* Fr₂LuAgI₂Br₄ (I4/mmm, tetragonal): PET-MAD-S 1.6 (machine-learned potential) formation enthalpy -1.76 eV/atom
* Cd₄SnTe₅ (Imm2, orthorhombic): DD-r²SCANH theoretical smallest direct gap 2.041 eV
* Ag₆Si (C2/m, monoclinic): DFT (LDA) average DOS within approximately ±0.2 eV of the Fermi level 0.251 states/eV per atom
* CaCu₂SiTe₄ (I4̄2m, tetragonal): DFT-HSE06 volume per atom 29.8 Å3/atom
* In₂Al₅As₆Sb (R3m, rhombohedral): PET-OMAD-S (machine-learned potential) formation enthalpy -0.30 eV/atom
* CdHgS2 (P-4m2), at 8 GPa: M06-HF theoretical smallest direct gap 6.006 eV
* TiPt₂ (Cmcm, orthorhombic): DFT-r2SCAN average DOS within approximately ±0.2 eV of the Fermi level 0.789 states/eV per atom, GH 37.60 GPa, Hill Young's modulus EH 106.7 GPa, ν_VRH 0.419, isotropic aggregate VP 4.138 km s⁻¹, transverse acoustic velocity vT in polycrystalline form 1.547 km s⁻¹
* TaCo₂Ga (I4/mmm, tetragonal): DFT-PBEsol average DOS within approximately ±0.4 eV of the Fermi level 0.538 states/eV per atom, spin polarisation of the electronic states near the Fermi level -5.86 %, highest spin moment of any atom 0.988 Bohr magnetons
* Heusler ZrNi₂Sn, constrained to the NbNi₂Sn lattice: DFT-r2SCAN average DOS within approximately ±0.2 eV of the Fermi level 0.515 states/eV per atom, average vF 3.980 10⁵ m/s, highest spin moment of any atom 0.000 Bohr magnetons, isotropically averaged Drude plasma energy 4.112 eV, bulk resistivity × MFP, directional mean 13.30 10⁻¹⁶ Ω m²
* Ti₄ZnC₂P (P6̄m2, hexagonal): DFT-r2SCAN volume per atom 13.2 Å3/atom
* In2AlP2As (P3m1): PET-OMat-S (machine-learned potential) (remark: without LO-TO splitting) maximum zone-center phonon frequency (no LO-TO splitting) 413 cm-1
* Hg₃Zn₃S₄Te₂ (Cm, monoclinic): r²SCANh theoretical energy gap 0.94 eV
* rhombohedral Sb (R3̄m, rhombohedral), ε_biax = +1% in the (112̄0) plane, all other strains zero: DFT-HSE06 theoretical energy gap 0.00 eV; vs lab value: unstrained Sb (amorphous): band gap 0.1 eV
* HgHfCl₆ (R3̄, rhombohedral), +4.5% [0001] uniaxial strain: PET-OMat-S (machine-learned potential) volume per atom 27.4 Å3/atom
* GaAl₂BN₄ (Pm, monoclinic): DD-r²SCANH theoretical smallest direct gap 4.964 eV
* Mg₄PtAu₃Ga₂ (C2, monoclinic): rev-vdW-DF2 (remark: doubtful: it includes the strain energy of another functional's geometry) enthalpy of mixing ΔH_mix from the Immm end members Mg₂Pt₂Ga and Mg₂Au₂Ga 2.795 meV/atom